Simulation summary

At the DFT-r2SCAN level, Ti2PN (space group P63/mmc) shows a density ρ of 4.81 g/cm3, a decomposition energy (negative if stable) of 58 meV/atom, an E_coh of 5.96 eV/atom and a total DOS at the Fermi energy of 0.21 per eV per atom.
According to DFT-r2SCAN, tetragonal GaZn₂CuTe₄ (space group I-4) has a density ρ of 5.75 g/cm3, a decomposition energy (negative if stable) of 6 meV/atom and an E_coh of 2.79 eV/atom.
At the DFT-r2SCAN level, tetragonal Hf₂KN₃ (space group I4/mmm) shows a density ρ of 7.93 g/cm3 and an E_coh of 6.26 eV/atom.
At the r2SCAN+rVV10 level, trigonal InAs₅O₉ (space group P-3) shows a density ρ of 4.08 g/cm3, a decomposition energy (negative if stable) of 113 meV/atom and an E_coh of 4.19 eV/atom.
At the r2SCAN+rVV10 level, cubic Mg₃NF₃ (space group Pm-3m) shows a density ρ of 3.24 g/cm3, a decomposition energy (negative if stable) of -16 meV/atom and an E_coh of 4.70 eV/atom. Experimentally, Mg3NF3 (Pm-3m) has a density of 3.18 g/cm³ (cubic, X-ray density, powder X-ray diffraction).
At the rev-vdW-DF2 level, hexagonal CaTe (space group P6₃/mmc) shows a density ρ of 4.34 g/cm3. Experiment gives CaTe (B1, Fm-3m) a density of 4.33 g/cm³.
According to r2SCAN+rVV10, rhombohedral BeZn₃Te₄ (space group R3m) has a density ρ of 5.56 g/cm3, a decomposition energy (negative if stable) of 20 meV/atom and an E_coh of 2.86 eV/atom.
According to r2SCAN+rVV10, monoclinic TiTb₁₈Pb₈I₁₈ (space group Cm) has a density ρ of 7.18 g/cm3, a decomposition energy (negative if stable) of 52 meV/atom and a total DOS at the Fermi energy of 0.21 per eV per atom.
According to r2SCAN+rVV10, LiCa3AlAs2Se2 (space group P2/m) has a density ρ of 3.70 g/cm3, a decomposition energy (negative if stable) of -24 meV/atom and an E_coh of 4.23 eV/atom.
At the r2SCAN+rVV10 level, triclinic LiCr₄Mo(CO)₂₀(C₂HNF₂)₃(CN)F₂ (space group P1) shows a density ρ of 2.14 g/cm3, a decomposition energy (negative if stable) of 551 meV/atom and an E_coh of 5.46 eV/atom.
At the DFT-r2SCAN level, cubic Pd₃SrSe₄ (space group Pm-3n) shows a density ρ of 6.79 g/cm3, a decomposition energy (negative if stable) of 68 meV/atom, an E_coh of 3.84 eV/atom and a total DOS at the Fermi energy of 0.06 per eV per atom.
At the DFT-r2SCAN level, hexagonal CuTi₄C₃ (space group P6₃/mmc) shows a density ρ of 5.24 g/cm3, a decomposition energy (negative if stable) of 83 meV/atom, an E_coh of 6.43 eV/atom and a total DOS at the Fermi energy of 0.47 per eV per atom.
According to r2SCAN+rVV10, cubic Zn₄B₆O₁₃ (space group I-43m) has a density ρ of 4.30 g/cm3, a decomposition energy (negative if stable) of -50 meV/atom and an E_coh of 5.90 eV/atom.
At the DFT (LDA) level, hexagonal Mo₂ZrC₃ (space group P6₃/mmc) shows a density ρ of 8.27 g/cm3, a decomposition energy (negative if stable) of 36 meV/atom and a total DOS at the Fermi energy of 0.21 per eV per atom.
According to r2SCAN+rVV10, tetragonal Ca₁₁KSb₆ (space group P4/nmm) has a density ρ of 3.49 g/cm3, a decomposition energy (negative if stable) of 42 meV/atom and an E_coh of 3.36 eV/atom.
At the r2SCAN+rVV10 level, CsAgTe (space group R-3) shows a density ρ of 5.14 g/cm3, a decomposition energy (negative if stable) of 55 meV/atom and an E_coh of 2.86 eV/atom.
According to r2SCAN+rVV10, trigonal Y₄As₂Se₃ (space group P-3m1) has a density ρ of 5.12 g/cm3, a decomposition energy (negative if stable) of 101 meV/atom and an E_coh of 5.44 eV/atom.
At the DFT-r2SCAN level, monoclinic RuTiCuO₆ (space group Pc) shows a density ρ of 5.62 g/cm3, a decomposition energy (negative if stable) of 36 meV/atom and an E_coh of 5.21 eV/atom.
According to r2SCAN+rVV10, orthorhombic ThTl₂Te₃ (space group Fddd) has a density ρ of 7.69 g/cm3, a decomposition energy (negative if stable) of -36 meV/atom and an E_coh of 4.02 eV/atom.
At the r2SCAN+rVV10 level, tetragonal Al₁₂K₃O₄N₁₀ (space group I-4m2) shows a density ρ of 3.06 g/cm3, a decomposition energy (negative if stable) of 96 meV/atom, an E_coh of 5.54 eV/atom and a total DOS at the Fermi energy of 0.03 per eV per atom.
According to DFT-HSE06, NaTi7V7O24(SO4) (space group P1) has a density ρ of 3.69 g/cm3 and a decomposition energy (negative if stable) of 92 meV/atom.
According to r2SCAN+rVV10, monoclinic Ga₁₂Cd₁₁Ag₁₂EuTe₃₆ (space group Cm) has a density ρ of 5.85 g/cm3, a decomposition energy (negative if stable) of 39 meV/atom and an E_coh of 2.90 eV/atom.
At the DFT-r2SCAN level, trigonal VAlO₄ (space group P3₁21) shows a density ρ of 2.53 g/cm3, a decomposition energy (negative if stable) of 32 meV/atom and an E_coh of 6.10 eV/atom.
At the DFT-r2SCAN level, orthorhombic Rh₄Mg₄ScLu (space group Cmmm) shows a density ρ of 7.07 g/cm3, a decomposition energy (negative if stable) of 10 meV/atom, an E_coh of 4.37 eV/atom and a total DOS at the Fermi energy of 0.36 per eV per atom.
At the DFT-r2SCAN level, orthorhombic NiCo₂Nb₃Si₃ (space group Pnma) shows a density ρ of 7.51 g/cm3, a decomposition energy (negative if stable) of 5 meV/atom, an E_coh of 5.97 eV/atom and a total DOS at the Fermi energy of 0.53 per eV per atom.
At the DFT-r2SCAN level, monoclinic SnSr₄NaSe₂S₂ (space group P2/c) shows a density ρ of 4.03 g/cm3, a decomposition energy (negative if stable) of 46 meV/atom and an E_coh of 4.19 eV/atom.
At the DFT-r2SCAN level, trigonal Hf₂ScLi₇N₆ (space group P-31m) shows a density ρ of 5.95 g/cm3, a decomposition energy (negative if stable) of 54 meV/atom and an E_coh of 4.73 eV/atom.
According to DFT-r2SCAN, BaZn2Al2N4 (space group P4/m) has a density ρ of 5.57 g/cm3, a decomposition energy (negative if stable) of 71 meV/atom and an E_coh of 4.38 eV/atom.
According to DFT-r2SCAN, monoclinic TiZr₂Hf₂C₃N₂ (space group Cm) has a density ρ of 9.06 g/cm3, a decomposition energy (negative if stable) of 36 meV/atom, an E_coh of 7.54 eV/atom and a total DOS at the Fermi energy of 0.23 per eV per atom.
According to DFT-PBEsol, orthorhombic Zn₅ReHf₆ (space group Cmmm) has a density ρ of 12.67 g/cm3 and a total DOS at the Fermi energy of 0.47 per eV per atom.
According to DFT-r2SCAN, tetragonal ScCu₄Ba₂O₃ (space group I4/mmm) has a density ρ of 6.22 g/cm3, a decomposition energy (negative if stable) of 52 meV/atom, an E_coh of 5.00 eV/atom and a total DOS at the Fermi energy of 0.16 per eV per atom.
At the r2SCAN+rVV10 level, rhombohedral Ga₂PtNa (space group R-3m) shows a density ρ of 7.65 g/cm3, a decomposition energy (negative if stable) of 35 meV/atom, an E_coh of 3.80 eV/atom and a total DOS at the Fermi energy of 0.28 per eV per atom.